formula & functional & valence band lineup (first layer measured from the second layer) [eV] & theoretical band gap E_g of the first layer [eV] & theoretical band gap E_g of the second layer [eV] \\
\hline
SrZrO3/KTaxNb1−xO3 (x = 0.5) heterostructure, pseudomorphic on KTa0.5Nb0.5O3(001) & a dielectric-dependent hybrid + SOC & -0.333 & 5.900 & 3.288 \\
GaAs/ZnxMg1−xS (x = 0.375) heterostructure, pseudomorphic on GaAs(110) & HSE06 + SOC & 2.143 & 1.304 & 3.755 \\
CdS1−xTex (x = 0.0625)/In0.3125Ga0.6875As0.9375Sb0.0625 heterostructure, pseudomorphic on InP(110) & HSE06 + SOC & -1.217 & 1.797 & 0.516 \\
SrZrO3/BiScxY1−xO3 (x = 0.25) heterostructure, pseudomorphic on Ca0.5Pb0.5ZrO3(001) & a dielectric-dependent hybrid + SOC & -1.414 & 5.912 & 3.583 \\